Calculated properties

Crystal	Space group	Functional	Remark	Calculated energy gap [eV]
AgCu2SnF8	C2/m	r²SCAN+U	-	0.0
BSeCl	C2/m	HSE06	-	2.9
Ba2CaCuMo2F14	C2/c	HSE06	-	2.4
uranium tetrafluoride oxide	R3m	r²SCAN	-	2.9
Ba2SrPuO6	P21/c	HSE06	-	2.8
tristrontium phosphate	P21/c	HSE06	-	6.1
SnGe2Se3	P21/m	r²SCAN+rVV10	-	0.2
C15H22O3	P1	r²SCAN+rVV10	-	4.1
K4Nb8SiO18(PO4)4	P-4m2	HSE06	-	3.5
Rb2SnBr2Cl2	I4/mmm	HSE06	-	1.9
TbAlTeO6	P312	HSE06	4f levels left out	5.5
Cs4CeTh3S8	R-3m	r²SCAN+rVV10	-	0.0